| Compound | Symmetry | Functional | Remark | Calculated minimum direct energy gap [eV] |
|---|---|---|---|---|
| MgPb4SnS6 | P2/m | PBEsol | doubtful: the gap is so narrow that the bands may be crossed or inverted | 0.029 |